First-principles data

DD-PBE0 on HSE06 geometries predicts that the (Mn_{Ga} + F_{i}) complex in Ga1 N1 (charge 0, spin 3/2, about Cs symmetry, nucleus: Mn with 1 F at 1.82 Å and 4 N at 1.92 to 2.02 Å, part of the defect and with the most spin) (remark: not checked against measurements; the sign means little, as η is near 1) has a ⁵⁵Mn NQCC (eQV_zz/h) of -48.7 MHz.
HSE06 hybrid DFT predicts that Mn_{Si} in sinoite (Si2N2O) (charge -2, spin 5/2, about C1 symmetry, nucleus: Mn with 1 O at 1.92 Å and 3 N at 1.99 to 2.02 Å, part of the defect and with the most spin) (remark: not checked against measurements) has a ⁵⁵Mn NQCC (eQV_zz/h) of -30.4 MHz and a quadrupolar asymmetry parameter η_Q of 0.46.